Relaxed structures from a DFT study of 4H-SiC (P63mc) with Mg on 1.56% of the C sites (7.6×10²⁰ cm⁻³); periodic array of neutral dopants, site beside 4 Si (hexagonal), at the undoped r2SCAN lattice

They can include metastable forms, forms that only their symmetry keeps from distorting, and reference structures, such as a clean host or a free molecule. Many lattices were held, and may come from another functional.

A doped cell (63 C, 1 Mg and 64 Si atoms), relaxed in r2SCAN on the undoped crystal's lattice:
128
Lattice="0 0 10.0772 12.3113 0 0 -6.1556 10.6619 0" pbc="T T T"
Si 6.156 0.007 0.015
Si 9.223 0.019 0.006
Si 4.617 2.676 0.001
Si 7.688 2.681 0.006
Si -3.07 5.337 0.013
Si 6.155 5.341 0.015
Si 3.083 5.35 0.007
Si 1.538 8.002 0.01
Si 4.606 8.035 0.017
Mg 6.399 9.578 1.642
C 3.131 0.039 1.827
C 9.14 0.023 1.893
C 1.525 2.622 1.861
C 10.748 2.621 1.852
C 4.61 2.667 1.886
C 7.672 2.68 1.891
C -3.059 5.317 1.896
C 0.008 5.298 1.876
C 3.076 5.325 1.892
C 6.149 5.323 1.902
C 7.686 7.912 1.861
C -1.474 7.955 1.853
C 1.553 7.99 1.896
C 4.629 8.041 1.931
C -0.012 10.656 1.892
Si -0.052 1.606 2.364
Si 3.071 1.767 2.498
Si 6.142 1.768 2.518
Si 9.195 1.786 2.514
Si -1.529 4.408 2.506
Si 1.529 4.405 2.505
Si 4.61 4.43 2.524
Si 7.704 4.447 2.527
Si 0.024 7.075 2.507
Si 3.08 7.108 2.537
Si -1.54 9.727 2.521
Si 1.491 9.769 2.525
Si -3.027 7.134 2.551
Si 6.147 7.061 2.565
Si 4.394 9.845 2.736
Si -3.87 9.385 2.846
C -0.005 1.723 4.335
C 3.079 1.759 4.398
C 6.151 1.774 4.414
C 9.218 1.765 4.411
C -1.532 4.42 4.398
C 1.537 4.426 4.394
C 4.615 4.436 4.418
C 7.691 4.44 4.422
C -3.071 7.075 4.445
C 0.005 7.092 4.407
C 3.075 7.094 4.429
C 6.15 7.106 4.449
C -1.519 9.77 4.424
C 1.521 9.764 4.42
C -4.605 9.741 4.496
C 4.538 9.744 4.56
Si 1.525 2.643 4.982
Si 10.78 2.64 4.992
Si 4.612 2.657 5.032
Si 7.686 2.663 5.039
Si 0.002 5.316 5.025
Si 3.071 5.316 5.037
Si 9.243 5.304 5.043
Si -1.53 7.988 5.041
Si 1.533 7.988 5.042
Si 6.136 10.644 5.018
Si 3.111 0 5.074
Si 6.156 0.003 5.051
Si 9.177 0.001 5.092
Si 6.152 5.319 5.054
Si 4.594 7.973 5.096
Si 7.704 7.959 5.104
C 0.004 0.015 6.918
C 3.105 0.001 6.93
C 6.161 0.008 6.937
C -1.538 2.672 6.885
C 1.538 2.682 6.871
C 4.616 2.669 6.922
C 7.688 2.669 6.928
C -3.076 5.326 6.928
C 0.003 5.331 6.915
C 3.082 5.339 6.928
C 6.152 5.333 6.94
C -1.529 7.995 6.93
C 1.542 7.999 6.932
C 9.203 0.009 6.953
C 4.623 7.999 6.979
C 7.693 7.992 6.979
Si 1.571 0.919 7.484
Si 10.749 0.91 7.508
Si 0.001 3.553 7.529
Si 3.077 3.562 7.541
Si 9.231 3.556 7.547
Si 4.631 0.899 7.565
Si 7.682 0.903 7.582
Si 6.152 3.557 7.563
Si -1.536 6.215 7.553
Si 1.539 6.221 7.557
Si 4.619 6.224 7.583
Si 7.698 6.206 7.571
Si -3.061 8.886 7.562
Si 0.006 8.892 7.562
Si 3.071 8.893 7.574
Si 6.161 8.915 7.582
C 1.631 0.975 9.328
C 4.634 0.903 9.448
C 10.709 0.954 9.379
C 0 3.557 9.43
C 3.094 3.588 9.439
C 9.217 3.577 9.439
C -1.536 6.217 9.442
C 7.687 0.905 9.468
C 6.151 3.569 9.457
C 1.543 6.229 9.453
C 7.694 6.218 9.457
C 4.628 6.253 9.48
C -3.057 8.892 9.454
C 0.012 8.897 9.45
C 3.076 8.905 9.468
C 6.172 8.98 9.517
Si 0.035 0.299 9.882
Si 3.093 0.023 10.048
Si -4.577 7.982 10.045
Si 1.566 2.701 10.054
Si 10.746 2.698 10.052
Si 0.002 5.33 10.068
Si -1.509 7.988 10.072

A doped cell (63 C, 1 Mg and 64 Si atoms, net moment 2 μB), relaxed in r2SCAN on the undoped crystal's lattice:
128
Lattice="0 0 10.0772 12.3113 0 0 -6.1556 10.6619 0" pbc="T T T"
Si 3.083 0.003 0.004
Si 6.148 0.004 0.005
Si -1.536 2.666 0
Si 1.542 2.671 -0.001
Si 4.607 2.671 0.002
Si 7.688 2.67 0.005
Si -3.077 5.33 0.003
Si -0.001 5.331 -0.001
Si 3.075 5.326 -0.001
Si 6.156 5.324 0.004
Si -1.538 7.996 0.003
Si 1.539 7.994 0
C 0.054 0.015 1.831
C 9.223 0.006 1.844
C 4.63 7.942 1.831
C 3.088 0 1.889
C 6.155 0.002 1.892
C -1.534 2.661 1.888
C 1.542 2.668 1.885
C 4.608 2.671 1.879
C 7.692 2.665 1.892
C -3.076 5.328 1.891
C 0.001 5.33 1.888
C 3.077 5.327 1.885
C 6.161 5.322 1.889
C -4.61 7.992 1.886
C -1.536 7.996 1.891
C 1.545 7.994 1.888
Si 4.669 9.743 2.268
Si 0.01 1.778 2.513
Si 3.078 1.779 2.518
Si 6.141 1.786 2.512
Si 9.234 1.776 2.503
Si -1.537 4.44 2.521
Si 1.54 4.442 2.52
Si 4.616 4.441 2.518
Si 7.697 4.438 2.526
Si -3.071 7.104 2.522
Si 0.003 7.107 2.521
Si 3.082 7.099 2.513
Si 6.168 7.094 2.508
Si -4.598 9.77 2.508
Si -1.534 9.773 2.526
Si 1.54 9.773 2.503
C 0.026 1.809 4.408
C 3.071 1.779 4.414
C 6.104 1.807 4.387
C 9.26 1.79 4.39
C -1.538 4.44 4.415
C 1.536 4.444 4.413
C 4.612 4.447 4.414
C 7.695 4.445 4.416
C -3.071 7.104 4.415
C 0.002 7.108 4.415
C 3.063 7.069 4.408
C 6.185 7.081 4.401
C 1.541 9.744 4.39
C -4.579 9.761 4.401
C -1.541 9.772 4.416
Mg 4.009 10.125 4.529
Si 3.094 0.003 5.039
Si -1.528 2.668 5.042
Si 1.55 2.681 5.04
Si 4.597 2.677 5.038
Si -0.001 5.331 5.039
Si 3.07 5.314 5.04
Si 6.161 5.315 5.039
Si 9.234 5.327 5.041
Si -4.606 7.99 5.036
Si -1.536 7.998 5.041
Si 1.542 7.985 5.042
Si 6.119 0.036 5.069
Si 0.147 0.06 5.091
Si 7.644 2.679 5.069
Si 4.638 7.839 5.091
Si 8.387 0.489 5.418
C 3.071 0.002 6.924
C 1.537 2.672 6.926
C 4.61 2.669 6.932
C 10.767 2.667 6.927
C -3.075 5.336 6.928
C -0.002 5.332 6.927
C 3.071 5.329 6.926
C 6.151 5.336 6.924
C -4.614 7.995 6.922
C -1.542 7.991 6.928
C 1.534 8 6.927
C 0.028 0.01 6.967
C 7.681 2.726 6.971
C 4.622 7.967 6.966
C -0.059 10.644 6.971
C 3.096 10.651 6.988
Si 1.559 0.903 7.567
Si 4.594 0.889 7.576
Si 7.633 0.924 7.575
Si 10.783 0.895 7.56
Si -0.001 3.557 7.558
Si 3.072 3.557 7.56
Si 6.144 3.573 7.576
Si 9.227 3.569 7.572
Si -1.541 6.22 7.558
Si 1.536 6.219 7.558
Si 4.614 6.195 7.567
Si 7.694 6.217 7.557
Si -3.076 8.887 7.557
Si -0.017 8.883 7.572
Si 3.077 8.872 7.56
Si 6.164 8.88 7.556
C 1.561 0.902 9.447
C 10.778 0.892 9.448
C 3.072 3.557 9.45
C 4.616 6.193 9.446
C 3.077 8.878 9.448
C 6.162 8.881 9.444
C 4.61 0.896 9.463
C 7.672 0.901 9.461
C 0 3.555 9.452
C 6.146 3.556 9.463
C 9.236 3.554 9.463
C -1.539 6.22 9.454
C 1.538 6.219 9.452
C 7.694 6.216 9.453
C -3.075 8.887 9.453
C 0.001 8.883 9.463
Si 0.024 0.009 10.036
Si 9.22 0.008 10.039
Si 4.621 7.971 10.036
Si -4.612 7.994 10.073
